Simulation summary

r2SCAN+rVV10 predicts that the noncentrosymmetric orthorhombic Pca2₁ polymorph of HfO2 ((101) film at -3% biaxial strain, uniform polarization reversal with the polar and spacer layers swapping roles) has a V/N_cation at the transition state of 33.22 Å³ and a calculated band gap E_g (at the transition state) of 5.1 eV.
r2SCAN+rVV10 gives ClF3 adsorbed on OH-terminated amorphous SiO2 (4.1 OH nm⁻²) (coverage 0.69 per nm², intact) (remark: one small patch, and a learned potential made the glass; the surface is metastable, as it has a lower form) a surface deformation energy of 0.07 eV, an adsorbate deformation energy of 0.06 eV, an interaction energy (E_int) of the distorted fragments, adsorbate and surface of -0.89 eV, a non-local dispersion part of the adsorption energy of -0.25 eV, an adsorption-induced change in zero-point energy of 0.02 eV and a largest harmonic wavenumber of the adsorbed species of 721 1/cm.
ωB97X-D3(BJ) predicts that gaseous NiF(dmap)⁻ (doublet, anion of: (1-dimethylamino-2-propoxo)fluoronickel) has a Hirshfeld partial charge on nickel of -0.03 e, a Hirshfeld partial charge on fluorine of -0.48 e, a Hirshfeld charge on the 1-dimethylamino-2-propoxo ligand of -0.49 e, a Hirshfeld atomic spin population of nickel of 0.94, a Hirshfeld atomic spin population of fluorine of 0.01 and a Hirshfeld spin population on the 1-dimethylamino-2-propoxo ligand of 0.04.
B2GP-PLYP-D3(BJ)//ωB97X-D3(BJ) gives the gas-phase dissociative electron attachment e⁻ + AlH2(OtBu) → AlH2 + OtBu⁻ (remark: not checked against measurements) a thermodynamic threshold energy at 0 K of 3.23 eV.
HSE06 on r2SCAN geometries gives an O atom (bonded to 1 In and 2 Zn; 2.85 Å from the defect) at interstitial H (charge +1; as a hydroxyl; nearest metals In at 2.8 Å, Zn at 2.9 Å, In at 3.0 Å, Zn at 3.0 Å and In at 3.1 Å) in low-density amorphous structure of InGaZnO4 at 5.24 grams per cubic centimetre (remark: such values missed their lab check; a learned potential made the glass; includes a lasting rearrangement of the glass) a C_Q (e²qQ/h) of ¹⁷O of 5.51 MHz.
transition-state theory on HSE06-D3(BJ)//r2SCAN+rVV10 gives the reaction AsH3 → AsH2* + H* (with the H going to the surface's O) on amorphous Al2O3 surface with an OH density of 7.2 nm⁻² (1.11 nm² cell, gas at 10 Pa) (remark: r2SCAN+rVV10 missed its lab check on sticking probabilities; a lower path may exist; one patch of a glass that a learned potential made; the slab has a lower form) an E_a(from adsorbed state, 250 °C) in the Arrhenius rate law of 1.22 eV, a log10 of the rate constant from the adsorbed state in s⁻¹ at 250 °C of 0.8, a decadic logarithm of the reverse reaction rate constant, k in s⁻¹, at 250 °C of 4.9 and a log10 of the gross forward rate per site in s⁻¹ at 250 °C, not corrected for the reverse reaction of -6.3.
ωB97M-V//r2SCAN+rVV10 gives the etch reaction MgCl2(s) + PEt3(g) → MgCl2(PEt3)(g) of bulk MgCl2 crystal (R-3m) (remark: only r2SCAN+rVV10 has a lab check's verdict) an overall reaction energy per atom removed of 1.49 eV.
DFT (r2SCAN) gives Ni incorporated on the Ti sublattice in titanium diboride (P6/mmm) (remark: not checked against measurements; may not be converged with the cell's size) a solution energy of Ni relative to bulk Ni and bulk Ti of 4.73 eV.
BEEF-vdW on rescaled rev-vdW-DF2 geometries gives Pt substituting for one Ru atom at a depth of 4.2 Å in Ru(0001) (remark: the same calculation in rev-vdW-DF2 missed its lab check on pure metals) a substitutional energy of Pt at the Ru site (μ_Pt and μ_Ru from the pure solids) of -0.02 eV.
DFT (r2SCAN) predicts that Ru at the bcc Mo Σ11 (332)[1-10] symmetric tilt boundary (substituting for Mo 0.7 Å from the boundary plane, one solute atom per 0.93 nm²) (remark: this method missed its lab check) has a segregation energy relative to a substitutional site in bulk Mo (negative = favorable segregation) of -1.33 eV.
r2SCAN on r2SCAN+rVV10 geometries predicts that one H2 molecule in a-SiBCN (8 at.% H, Si28B24N54C8H10 supercell) (at one cell's bottleneck, in a ring of 4 Si, 3 B and 7 N atoms, centred 1.89 Å from the nearest atom of the undisturbed glass, closest contact H to N 1.93 Å) (remark: not checked against measurements; the glass is a bond-switching model; for the intact gas, which may also react with the glass) has an activation energy of permeability (peak of the lowest-barrier path across the glass, gas-phase reference) of 1.33 eV and a migration barrier from the lowest-energy site to the highest saddle point on the most favorable path through the glass of 1.39 eV.
transition-state theory on RPBE with r2SCAN+rVV10's prefactor predicts that a Mo monomer on Cu(100) (remark: the same calculation in r2SCAN+rVV10 missed its lab check on barriers; the prefactor is assumed, and may be tenfold off) has an exchange frequency per pathway with a surface atom at 25 °C of 3.5 s⁻¹, an exchange frequency per pathway with a surface atom at 100 °C of 850 s⁻¹, an exchange frequency per pathway with a surface atom at 250 °C of 450000 s⁻¹ and an exchange frequency per pathway with a surface atom at 400 °C of 1.4e+07 s⁻¹.